{"formula": "pristine tantalum (110) substrate", "case": "F atom (bonded to 3 Ta of the surface; one of 2 alike) of reacted NF3 (split into N (on Ta) and 3 × F (on Ta)), surface concentration Γ = 0.81 nm⁻²", "xc": "r2SCAN+rVV10", "remark": "other products may be lower", "length of the shortest bond from fluorine to surface tantalum [angstrom]": 2.17, "d_max(F–Ta) to the surface [angstrom]": 2.22, "z − z(top heavy atom of the adsorbate-free surface) [angstrom]": 1.4}